Simulation summary

Heusler GaMnCo$_{2}$(110) slab (Fm-3m, no. 225) / RPBE (remark: on (110), next to Co and Mn) / RPBE dissociative adsorption energy of H$_{2}$S (adjacent fragments) -2.41 eV